Ge4P5N3 in R3 by DFT (PBEsol) → bulk modulus B$_{0}$ 91 GPa